Calculations on AlH2(acac) adsorbed on Al-terminated NiAl(100) (acac: acetylacetonate) with detailed balance with unit sticking on RPBE//rev-vdW-DF2 (remark: the same calculation in rev-vdW-DF2 missed its lab check on binding energies; a bond is so stretched that an adsorbate may be little more than its pieces) yield a log10 of the desorption rate constant in s⁻¹ at 200 °C of -1.0, a log10 of the desorption rate constant in s⁻¹ at 300 °C of 2.7 and a log10 of the desorption rate constant in s⁻¹ at 400 °C of 5.2.
With detailed balance with unit sticking on optB88-vdW//rev-vdW-DF2, we obtain for CH2CHNCCH2 adsorbed on Co/Si-terminated CoSi2(110) (remark: the same calculation in rev-vdW-DF2 missed its lab check on binding energies; the surface itself rearranges) a log10 of the desorption rate constant in s⁻¹ at 200 °C of -10.3, a log10 of the desorption rate constant in s⁻¹ at 300 °C of -4.9 and a log10 of the desorption rate constant in s⁻¹ at 400 °C of -1.1.